Simulation summary

Task: estimate the r2SCAN result for PbMgS2 (Pmmn) (at the lattice parameters of BaMgS2).
Answer: average distance from each atom to its closest neighbor 2.618 Å and ⟨d⟩ from the Pb site to its 7 NNs 3.252 Å

Task: estimate the SOGGA11 result for Cd6S2SeTe3 (P3m1) (biaxially strained by -2.4% in the (10-10) plane, cell otherwise fixed).
Answer: theoretical E_gap 1.1 eV

Q: What does MACE-MPA-0+D3(BJ) (machine-learned potential) give for LaSiTe3 (P-31m)?
A: The modulus of rigidity (Hill average) is 9.54 GPa, the E_VRH is 24.49 GPa, the stiffness matrix element C11 is 50.18 GPa, the stiffness matrix element C12 is 14.89 GPa, the stiffness matrix element C13 is 9.11 GPa and the stiffness matrix element C33 is 20.68 GPa.

Q: What does r2SCAN give for SrMg2Hg6 (Immm) (+1.2% isotropic strain within the (001) plane)?
A: The theoretical E_gap is 0.0 eV.

Q: What does r2SCAN give for V2S3 (R-3c)?
A: The mean atomic volume is 16 A^3/atom.

Task: estimate the LDA (VWN) result for cubic SrSnO3 (-1.5% isotropic strain within the (111) plane) (remark: doubtful).
Answer: hole effective mass mh* harmonically averaged over directions 0.998 m₀

Q: What does PBEsol give for AuInGa4Se8 (P-42m)?
A: The theoretical density is 5.866 g cm⁻³, the average distance from each atom to its closest neighbor is 2.461 Å, the length of lattice vector a is 5.486 Å, the lattice parameter c is 11.50 Å and the ⟨d⟩ from the Au site to its 4 NNs is 2.577 Å.

Task: estimate the mBEEF result for YScGa2O6 (P-3).
Answer: effective mass of electrons 0.43 m₀